DFT results

Task: estimate the r²SCAN result for tetragonal Fe₂Ir (I4/mmm).
Answer: largest atomic moment 3.13 μB, magnetisation 2.08 T, size of the spin polarisation at Fermi level 40 % and lead of parallel spins over the best other order 91 meV per magnetic atom

Task: estimate the HSE result for NiVO4 (C2/m).
Answer: largest atomic moment 0.90 μB, magnetisation 0.18 T and lead of parallel spins over the best other order -0.6 meV per magnetic atom

Task: estimate the OFR2 result for hexagonal FeSbV (P6₃/mmc).
Answer: largest atomic moment 1.45 μB, magnetisation 0.00 T, size of the spin polarisation at Fermi level 0.00 % and lead of parallel spins over the best other order -14 meV per magnetic atom

Q: What does r2SCAN+U give for triclinic CaCuO₈P₂Sr (P1̄)?
A: The largest atomic moment is 0.73 μB, the magnetisation is 0.00 T and the lead of parallel spins over the best other order is -1 meV per magnetic atom.